CrB-type NbB, dilute Lu impurity | r2SCAN | heat of solution of Lu on Nb's site: 0.34 eV | heat of solution of Lu on Nb's site at saturation: 0.76 eV | change of volume by one atom of Lu on Nb's site: 4.7 Å³ | binding energy of Lu on Nb's site with a vacancy: -0.02 eV